formula  system  method  remark  net GPC (Co, 100 °C) [atoms/nm²]  net GPC (Si, 100 °C) [atoms/nm²]
thermal ALD of CoSi₂ on Co/Si-terminated CoSi₂(110) using CoCl₂(tmeda) followed by Si₃H₈  doses: 10 Pa for 2 s then 100 Pa for 10 s, with 5 s purges, tmeda: tetramethylethylenediamine  a mean-field microkinetic model on rev-vdW-DF2 (worse than guessing on published processes)  this model missed its lab check; growth from the precursor alone may be false; the model has no sink for the precursor's carbon, so any that stays limits growth; some by-products' volatility is assumed; saturation is unsure, as dense layers rebuild the surface; no growth of CoSi2, with solid C favoured; that may be false, as this functional puts deposition too far uphill; not yet steady  0.017  0.033